Q: What does r²SCAN give for hexagonal Sc3RhAl3Ge2 (scandium rhodium aluminum germanide) [P-62m, hexagonal]?
A: The plasma frequency ω_p is 2.72 eV, the RMS Fermi velocity is 4.07 ×10⁵ m/s, the ρλ is 28.3 ×10⁻¹⁶ Ω m², the lowest plasma frequency ω_p is 2.65 eV, the maximum plasma energy ħω_p is 2.85 eV and the resistivity scaling figure of merit ρλ for the best axis is 23.1 ×10⁻¹⁶ Ω m².

Task: estimate the r²SCAN result for Pd2Ag5Au5 [C2/m].
Answer: EFG V_zz (Pd) 1.63 ×10²¹ V/m², EFG asymmetry parameter η at the Pd site 0.28, magnitude of e²qQ/h at the Pd site 26.0 MHz and highest zero-field quadrupole resonance frequency of the Pd nuclei 7.68 MHz